Calculated properties

Crystal & Symmetry & Case & Method & Remark & Energy of substitution [eV] \\
\hline
rock-salt niobium carbide & - & Ag at the Nb position (Ag_Nb), on 1 of 16 sublattice sites & SG4 & - & 6.49 \\
Hf5Te4 & I4/m & Ba at the Hf position (Ba_Hf) (12-fold site), on 1 of 15 sublattice sites & r2SCAN meta-GGA & - & 3.17 \\
Mo2CoNiSi2 & R3m & Sn at the Si position (Sn_Si) (4-fold site), on 1 of 8 sublattice sites & HSE06 hybrid DFT & doubtful: it includes the strain energy of another functional's geometry & 0.74 \\
Zr3GeO8 & Fmm2 & S at the O position (S_O) (3-fold site), on 1 of 16 sublattice sites & DFT (PBEsol) & - & 4.81 \\
Hf5Ge3 & P63/mcm & Au at the Hf position (Au_Hf) (15-fold site), on 1 of 20 sublattice sites & SevenNet-0 (machine-learned potential) & - & 1.01 \\
SrCa5Mg4 & P4/mmm & Hf substituting for Ca (site 2 of 3), 1 in 20 & r2SCAN meta-GGA & - & 1.86 \\
TiCoAl & P63/mmc & Zn at the Al position (Zn_Al) (site 1 of 2), on 1 of 12 sublattice sites & r2SCAN meta-GGA & - & 0.48 \\
chalcopyrite magnesium silicon phosphide & - & Be at the Mg position (Be_Mg), on 1 of 10 sublattice sites & DFT (PBEsol) & - & 0.80 \\
WMo3Se6Te2 & Cm & P substituting for Se (site 1 of 3), 1 in 12 & rVV10 & - & 1.02 \\
MnFeIrAl & R3m & Zn substituting for Fe, 1 in 8 & MACE-MPA-0 (machine-learned potential) & - & 0.23 \\
indium nitride & F-43m & Re at the In position (Re_In), on 1 of 16 sublattice sites & DFT (PBEsol) & - & 1.87 \\
Hg7Se3Te4 & Cm & Ag at the Hg position (Ag_Hg) (site 6 of 7), on 1 of 21 sublattice sites & r2SCAN+SOC & doubtful: it includes the strain energy of another functional's geometry & 0.50 \\
2H-tungsten ditelluride & P63/mmc & Ni at the W position (Ni_W), on 1 of 8 sublattice sites & r2SCAN+rVV10 & doubtful & 1.62 \\
hexagonal InGaO3 & P63/mmc & Na at the In position (Na_In), on 1 of 6 sublattice sites & r2SCAN meta-GGA & - & 4.69 \\
La5Pt2Sn & Fmmm & Sr at the La position (Sr_La) (3-fold site), on 1 of 20 sublattice sites & r2SCAN meta-GGA & - & 0.34 \\
magnesium germanium arsenide & I-42d & Mo at the Mg position (Mo_Mg), on 1 of 8 sublattice sites & r2SCAN meta-GGA & - & 3.00 \\
Sc4PtAu2Zn & R-3m & Ga at the Pt position (Ga_Pt), on 1 of 4 sublattice sites & DFT-LDA & doubtful: it includes the strain energy of another functional's geometry & 1.31 \\
FrScSe2 & P63/mmc & Cs at the Fr position (Cs_Fr), on 1 of 8 sublattice sites & DFT-LDA & doubtful: it includes the strain energy of another functional's geometry & -0.24 \\
FeGa4Al & I4/mcm & Cd at the Al position (Cd_Al), on 1 of 4 sublattice sites & PET-OMat-S (machine-learned potential) & - & 1.10 \\
Zr3Ti2S10 & P-1 & P substituting for S (site 3 of 5), 1 in 20 & MS-B86bl & doubtful: it includes the strain energy of another functional's geometry & 2.69 \\
La4CuO7 & C2/m & Hf substituting for La (8-fold site), 1 in 12 & vdW-DF-C09 & doubtful: it includes the strain energy of another functional's geometry & 0.09 \\
stannite Cu2HgGeS4 & - & Cd at the Cu position (Cd_Cu), on 1 of 8 sublattice sites & DFT (PBEsol) & - & 0.39 \\
D022 vanadium trialuminide & - & Co at the vanadium position (Co_V), on 1 of 9 sublattice sites & DFT-LDA & - & 0.73 \\
Cu2ZnSiO4 & C2/m & F at the O position (F_O) (4-fold site), on 1 of 16 sublattice sites & AM05 & doubtful: it includes the strain energy of another functional's geometry & 0.95 \\
Ba2P & Cmce & Se at the P position (Se_P), on 1 of 8 sublattice sites & SCAN+rVV10 & doubtful: it includes the strain energy of another functional's geometry & -1.47 \\
tungsten dioxide & Fm-3m & In at the W position (In_W), on 1 of 8 sublattice sites & SCAN+rVV10 & - & -2.34 \\
ScZrGa4 & F-43m & W at the Zr position (W_Zr), on 1 of 4 sublattice sites & MS1 & doubtful: it includes the strain energy of another functional's geometry & 2.69 \\
TaSi3C4 & P3m1 & N at the C position (N_C) (site 3 of 4), on 1 of 16 sublattice sites & TPSS & doubtful: it includes the strain energy of another functional's geometry & -0.72 \\
Ba2YO3F & P4/nmm & Sr at the Ba position (Sr_Ba) (5-fold site), on 1 of 8 sublattice sites & r2SCAN+rVV10 & - & 0.13 \\
SrPd4Al8 & C2/m & Pt substituting for Pd, 1 in 8 & r2SCAN meta-GGA & - & -0.54 \\
alpha-magnesium silver antimonide & - & Bi at the Sb position (Bi_Sb), on 1 of 8 sublattice sites & DFT (PBEsol) & - & 0.31 \\
Ra2CuPoO6 & Fm-3m & Se at the Po position (Se_Po), on 1 of 4 sublattice sites & DFT (PBEsol) & doubtful & 0.42 \\